DFT results

The $\mathrm{As_{N}}$–$\mathrm{Cd_{Ga}}$ center in GaN (charge 0, spin 1/2, about Cs symmetry, nucleus: Ga with 3 N at 1.92 to 1.94 Å and 1 As at 2.28 Å, 2.28 Å from the atom with the most spin) was studied in r2SCAN on HSE06 geometries, where its e²qQ/h for ⁶⁹Ga equals 16.1 MHz and its Voronoi spin population of the atom equals 0.006 electrons.
Within r2SCAN on HSE06 geometries, the $\mathrm{Ga_{Zr}}$–$\mathrm{Nb_{Zr}}$ center in monoclinic ZrO$_{2}$ [P2$_{1}$/c, No. 14] (charge +1, spin 1/2, about C1 symmetry, nucleus: Ga with 6 O at 1.91 to 2.15 Å, part of the defect, 2.15 Å from the atom with the most spin) (remark: a lower, rearranged state exists) is found to have an e²qQ/h for ⁶⁹Ga of 20.5 MHz and a Voronoi spin population of the atom of -0.008 electrons.
Within HSE06 hybrid DFT, the $\mathrm{Ga_{Hf}}$–$\mathrm{Ga_{Hf}}$ center in ordered Hf$_{0.5}$Zr$_{0.5}$O$_{2}$ [Pc, No. 7] (polar orthorhombic phase, Hf and Zr in alternate (001) planes, charge -1, spin 1/2, about C1 symmetry, nucleus: Ga with 6 O at 1.90 to 2.16 Å, part of the defect, 1.9 Å from the atom with the most spin) (remark: this charge is never the stable one) is found to have an e²qQ/h for ⁶⁹Ga of -19.0 MHz, an asymmetry parameter η of 0.70, a Voronoi spin population of the atom of -0.011 electrons, a l = 0 projected spin population in the atom's PAW sphere of -0.007 electrons, a p-orbital spin population in the atom's PAW sphere of -0.008 electrons and an integrated d spin density inside the atomic PAW sphere of 0.001 electrons.
Within PBEsol on HSE06 geometries, the $\mathrm{C_{O}}$–$\mathrm{Li_{Ga}}$ center in beta-Ga$_{2}$O$_{3}$ [C2/m, No. 12] (charge +1, spin 1/2, on the Ga site with 6 O at a mean 2.00 Å and the O site with 4 Ga at a mean 2.01 Å, about Cs symmetry, nucleus: Ga with 4 O at 1.82 to 1.90 Å, 2.94 Å from the atom with the most spin, mean of 2 alike) (remark: this charge is never the stable one) is found to have an e²qQ/h for ⁶⁹Ga of 16.9 MHz and a Voronoi spin population of the atom of 0.020 electrons.